Computed values

a shorted capacitor of polar (Pca21) Hf0.5Zr0.5O2 (001) between O-ended RuO2(100) electrodes (8 cation planes thick, ordered alloy, rutile RuO2 strained to fit the film, abrupt single-domain model, polarization counted from cubic fluorite, with 1/2 O removed for each outermost cation at its top interface, polarized away from the top interface) was studied in RPBE on r2SCAN+rVV10 geometries (remark: not checked against measurements; an energy is sensitive to spin; the reference film became distorted at an interface; includes any change in the interface's reconstruction), where its uncorrected energy cost of removing oxygen from the stoichiometric interface, with O$_{2}$ at 0 K as reference equals 1.61 eV per O removed.

the W/o-ZrO$_{2}$/W stack in short circuit ((001)-oriented Pca2_1 film, (110)-oriented metal) (8 cation planes thick, bcc W strained to fit the film, abrupt single-domain model, polarization counted from cubic fluorite, with 1/2 O removed for each outermost cation at its top interface, polarized toward the top interface) was studied in LDA on r2SCAN+rVV10 geometries (remark: not checked against measurements; includes any change in the interface's reconstruction), where its uncorrected energy cost of removing oxygen from the stoichiometric interface, with O$_{2}$ at 0 K as reference equals 4.89 eV per O removed.